Simulation summary

RuCo2 (0001) surface [P-3m1], d_slab = 18.3 Å
functional: PBE
remark: not the ground state; doubtful: it includes the strain energy of another functional's geometry
surface energy: 2.32 J/m2

HfMnGe (10-10) surface [P-62m], d_slab = 22.6 Å
functional: r2SCAN
remark: doubtful: it includes the strain energy of another functional's geometry
surface energy: 2.41 J/m2

Hf4ZnSi (100) surface [I422], d_slab = 6.6 Å
functional: PBE
surface energy: 2.20 J/m2

zinc-blende BP [F-43m], (110) surface, 11.2 Å film
functional: PET-OMAD-S+D3(BJ) (machine-learned potential)
surface energy: 2.71 J/m2

MgSiN2 [R3m], (11-20) surface, 4.6 Å film
functional: PBE
surface energy: 1.25 J/m2

Li2AgP (0001) surface [P63/mmc], d_slab = 7.7 Å
functional: r2SCAN
remark: doubtful: it includes the strain energy of another functional's geometry
surface energy: 0.51 J/m2

Cu4OSe (110) surface [P-43m], d_slab = 13.2 Å
functional: r2SCAN+rVV10
surface energy: 0.39 J/m2

cementite (iron carbide) [Pnma], (100) surface plane, d_slab = 12.5 Å
functional: PBE
surface energy: 2.98 J/m2

hexagonal zinc selenide (11-20) surface, d_slab = 8.1 Å
functional: LDA
surface energy: 0.48 J/m2
observed: ZnSe (F-43m): surface energy 0.6 J/m² ((110) face, fracture energy, fracture experiments)

Cr (chromium) [Im-3m], (111) surface plane, d_slab = 5.7 Å
functional: PBEsol
remark: doubtful
surface energy: 3.99 J/m2
observed: Cr (Im-3m): mean surface energy 2.3 J/m² (at the melting point)

Ge2SiN4 (010) surface [P21/m], d_slab = 4.5 Å
functional: PET-MAD-S 1.6 (machine-learned potential)
surface energy: 2.57 J/m2

beta-MoSi2 [P6222], (0001) surface, 6.6 Å film
functional: vdW-DF-C09
remark: doubtful: it includes the strain energy of another functional's geometry
surface energy: 2.58 J/m2

MnP-type platinum silicide (010) surface, d_slab = 3.6 Å
functional: CHGNet 0.3.0 (machine-learned potential)
surface energy: 0.93 J/m2

PtPdSi2 [P21/m], (010) surface, 3.6 Å film
functional: vdW-DF-cx
remark: doubtful: it includes the strain energy of another functional's geometry
surface energy: 1.65 J/m2

NaMnP (100) surface [P4/nmm], d_slab = 7.4 Å
functional: PBEsol
surface energy: 1.17 J/m2

Nb2CN (11-20) surface [P3m1], d_slab = 6.6 Å
functional: PBE
surface energy: 1.44 J/m2

Li2RhGa [F-43m], (110) surface, 4.2 Å film
functional: r2SCAN
remark: doubtful: it includes the strain energy of another functional's geometry
surface energy: 0.94 J/m2

alpha-zirconium monosilicide (001) surface [Pnma], d_slab = 5.3 Å
functional: LDA
remark: doubtful: it includes the strain energy of another functional's geometry
surface energy: 2.58 J/m2

CdZnS2 (11-20) surface [P3m1], d_slab = 8.0 Å
functional: PBEsol
remark: doubtful: it includes the strain energy of another functional's geometry
surface energy: 0.36 J/m2

TiMo2 (010) surface [Fmmm], d_slab = 9.1 Å
functional: PET-OMat-S (machine-learned potential)
surface energy: 2.35 J/m2

MoPAs (110) surface [Cmc21], d_slab = 12.4 Å
functional: r2SCAN
remark: doubtful: it includes the strain energy of another functional's geometry
surface energy: 1.76 J/m2

In [Im-3m], (110) surface, 7.9 Å film
functional: r2SCAN
surface energy: 0.31 J/m2
observed: In (phase not stated): mean surface energy 0.674 J/m² (high temperature, printed temperature unit doubtful)

InGaS3 (11-20) surface [R3c], d_slab = 6.4 Å
functional: PBEsol
surface energy: 0.40 J/m2

Heusler Co2MnSi [Fm-3m], (110) surface, 7.9 Å film
functional: PBEsol
surface energy: 2.50 J/m2

β-tungsten diphosphide (010) surface, d_slab = 22.3 Å
functional: SevenNet-l3i5 (machine-learned potential)
surface energy: 0.79 J/m2

hcp copper (11-20) surface, d_slab = 5.1 Å
functional: PBE
surface energy: 1.52 J/m2
observed: Cu (Fm-3m): mean surface energy 1.72 J/m² (solid at melting point)

rhombohedral nickel carbide (10-10) surface, d_slab = 5.2 Å
functional: PET-OMat-S (machine-learned potential)
surface energy: 2.17 J/m2

kesterite Ag2ZnSiSe4 (100) surface, d_slab = 15.0 Å
functional: optB88-vdW
remark: doubtful: it includes the strain energy of another functional's geometry
surface energy: 0.58 J/m2

hexagonal WSi2 [P6222], (11-20) surface, 3.1 Å film
functional: LDA
remark: doubtful: it includes the strain energy of another functional's geometry
surface energy: 2.41 J/m2

Al4GeO8 (001) surface [C2/m], d_slab = 22.9 Å
functional: rigid-ion Morse (force field)
surface energy: 2.42 J/m2

TaTiO4 [Cmmm], (010) surface, 10.2 Å film
functional: vdW-DF-C09
remark: doubtful: it includes the strain energy of another functional's geometry
surface energy: 0.91 J/m2

InGa2As3 (010) surface [Imm2], d_slab = 12.5 Å
functional: SevenNet-0 (machine-learned potential)
surface energy: 0.47 J/m2